Computed values

DFT-r2SCAN gives orthorhombic Ir2Ca3Ge3 (No. 63) an electronic density of states at the Fermi level N(EF) of 0.52 per eV per atom.